Simulation summary

(1 0 0) orthorhombic ordered Ta₀.₅Nb₀.₅N surface (Imm2, no. 44), slab thickness = 8.8 Å / rev-vdW-DF2 (remark: doubtful: it includes the strain energy of another functional's geometry) / surface energy γ: 3.4 J/m2
L12 FeCu₃ / PBE (remark: not the ground state; doubtful: it includes the strain energy of another functional's geometry) / alloy formation energy referenced to the Fm3̄m phases of copper and iron: 179.3 meV per atom
orthorhombic As / LDA / electronic density of states near the Fermi level (within about 0.2 eV): 0.040 states/eV per atom
HfSiC2 (P3m1), Nb substituting for Hf (site 3 of 3), 1 in 12 / PBEsol / lattice constant a: 3.288 Å / lattice constant c: 16.50 Å / mean dopant–neighbour distance over the 4 closest atoms: 2.038 Å / ΔV/V (per-atom volumes): -0.484 %
trigonal BaSb₂O₆ (P3̄1m, no. 162) / PBE / lattice constant a: 5.390 Å / lattice constant c: 5.842 Å; vs experimental value: a = 5.3, c = 5.75 Å (PbSb2O6 type)
TaWMo (I4mm), (100) surface, 6.4 Å film / PBE / WF: 3.6 eV
monoclinic ordered In₀.₇₅Ga₀.₂₅P₀.₇₅Sb₀.₂₅ (Pm, no. 6), neutral P vacancy (VP) (next to 4 In), 32-atom supercell / PBE+D3(BJ) (remark: doubtful) / total spin magnetic moment of the cell: 0.000 μ_B / maximum local spin moment: 0.000 μ_B
Ca5CdO6 (P2/m) / PBE / volume per atom: 14 Å³/atom
orthorhombic MgZn₂O₃ (Immm, no. 71) / PBEsol / formation enthalpy: -1.8 eV/atom
(1 1 0) orthorhombic HfPtS₂Se₂ surface (Imm2, no. 44), slab thickness = 15.8 Å / BLYP / CBM depth below vacuum: 5.1 eV
Sn₃S₂Se₄, two-dimensional structure / PBEsol / CBM depth below vacuum: 5.3 eV
tetragonal ordered PbZr₀.₅Ti₀.₅O₃ (P4mm, no. 99) / PBEsol / lattice constant a: 5.634 Å / lattice constant c: 4.263 Å